- Ti5C4O (I4/m): r2SCAN meta-GGA shear modulus 197 GPa, Young's modulus 470 GPa